| crystal | symmetry | case | theory | shear modulus μ [GPa] | E [GPa] |
|---|---|---|---|---|---|
| Bi5Ir2O12 | C2/m, No. 12 | - | DFT-PBEsol | 49 | 130 |
| NiAsO3 | P1 | - | r²SCAN+U | 49 | 126 |
| PCl2F | Pnma, No. 62 | - | r²SCAN+rVV10 | 4 | 10 |
| DyZnGa | P63/mmc | - | DFT (r2SCAN) | 63 | 151 |
| Hg2P2O7·2H2O | P-1, No. 2 | - | r²SCAN+rVV10 | 20 | 53 |
| Fe3Ir13 | Amm2, No. 38 | - | DFT (r2SCAN) | 183 | 461 |
| Sr4CoSbO8 | Cmmm, No. 65 | spin polarization neglected | DFT (r2SCAN) | 81 | 202 |
| Mn2Be3B2 | C2/m, No. 12 | - | DFT (r2SCAN) | 173 | 387 |
| Li2LaTa2O7 | I4/mmm, No. 139 | - | DFT (r2SCAN) | 73 | 181 |
| MgCdGe2P4 | I-4, No. 82 | - | DFT (r2SCAN) | 37 | 95 |
| Ho5Al2Bi2 | Cmce | - | r²SCAN+rVV10 | 34 | 86 |
| Ag2Ga2Se3S | C2, No. 5 | - | DFT (r2SCAN) | 18 | 48 |